| Compound | Symmetry | Functional | Remark | Formation energy [eV/atom] |
|---|---|---|---|---|
| SnZn₂AgSr | Imm2, No. 44 | r2SCAN | - | -0.29 |
| ZnNiPtTi | I4̄m2, No. 119 | RPA@r²SCAN | - | -0.65 |
| Pb₃TeSe₈ | R3̄m, No. 166 | rVV10 | - | -0.05 |
| AlPdCaSi₂ | I4̄m2, No. 119 | RPA@r²SCAN | - | -0.59 |
| CdLiCsO₂ | C2/m, No. 12 | PBEsol | - | -1.36 |
| GaSr₃O | Pm3̄m, No. 221 | LDA | - | -1.52 |
| BaSiSe₃ | C2/m, No. 12 | r2SCAN | - | -1.33 |
| AuPtRhTi | Pmmm, No. 47 | RPA@r²SCAN | - | -0.62 |
| TiGeTe4 | P21212 | PBEsol | - | -0.28 |
| Pd₂Pt₂Te₆SeS | Cm, No. 8 | SCAN+rVV10 | - | -0.44 |
| CaAu2GaGe | I4mm | LDA | - | -0.55 |
| CdAg₂SiS₂Se₂ | Fmm2, No. 42 | PET-OMat-S (machine-learned potential) | - | -0.40 |
| Sb₂Sc₂Se₃STe₂ | Cm, No. 8 | r²SCAN+D3(BJ) | - | -1.06 |
| ZrHfSe₂Te₂ | P3̄m1, No. 164 | rVV10 | - | -1.04 |
| ZnGa₆La | P4/mmm, No. 123 | PBEsol | - | -0.35 |
| IrLaCa | I4mm, No. 107 | HSE06 | doubtful: it includes the strain energy of another functional's geometry | -0.42 |